Computed values

Calculations on the oxygen vacancy with an added chlorine atom near the interface of orthorhombic Hf₀.₅Zr₀.₅O₂(100) deposited on amorphous Al₂O₃ (depth in a-Al₂O₃ = 0.7 Å, relative to interface 1) with HSE06 (remark: one site in one model) yield a M_tot (spin) for charge state +1 of 0.00 μ_B, a nearest-neighbor distance of the Cl atom, to Al, charge state +1 of 2.213 Å and an IAO charge of the Cl atom, charge state +1 of -0.10 e.
With HSE06, we obtain for V_C + H near the SiO₂/4H-SiC interface (polar faces) (3.8 Å deep in 4H-SiC, interface 1, Si-face (0001) 4H-SiC/SiO₂) (remark: one site in one model) a M_tot (spin) for charge state +3 of 0.00 μ_B, a nearest-neighbor distance of the H atom, to Si, charge state +3 of 1.679 Å and an IAO charge of the H atom, charge state +3 of -0.20 e.